| Compound | Symmetry | Case | Theory | Electron work function [eV] |
|---|---|---|---|---|
| Mn2CoSn3 | Cmmm | (110) surface | r2SCAN meta-GGA | 4.33 |
| Ta₄GeB(111) surface | P4/mcc | - | r2SCAN meta-GGA | 3.85 |
| eta carbide (Fe₂C) | - | (110) surface plane | r2SCAN meta-GGA | 4.15 |
| Ta6Mo | C2/m | (20-3) surface | r2SCAN meta-GGA | 4.83 |
| AlAg₃Mg(101) surface | P2₁/c | - | r2SCAN meta-GGA | 4.36 |
| GaAuLi₂(110) surface | F-43m | - | r2SCAN meta-GGA | 3.81 |
| Th₅Ge₄S(001) surface | I4/m | - | r2SCAN meta-GGA | 3.42 |
| Y₅N₄(01-13) surface | P-3m1 | - | DFT-LDA | 2.74 |
| Be₂Mo₂Ta(301) surface | P4/mbm | - | r2SCAN meta-GGA | 4.40 |
| Pd₁₂ZrLa₃(112) surface | P4/mmm | - | r2SCAN meta-GGA | 3.47 |
| InNi₄Sc(100) surface | F-43m | no spin | r²SCAN+rVV10 | 3.67 |
| Ti₂Sc₃N₄(31-2) surface | C2/m | - | r2SCAN meta-GGA | 2.85 |
| gamma-AlTi(101) surface | P4/mmm | - | r2SCAN meta-GGA | 4.33 |
| Ga₂Fe₅Si(101) surface | I4/mmm | - | r2SCAN meta-GGA | 4.40 |
| V₂TiC₂(001) surface | Immm | - | r2SCAN meta-GGA | 2.64 |
| Zr5C4O | R-3m | (0001) surface | r2SCAN meta-GGA | 4.02 |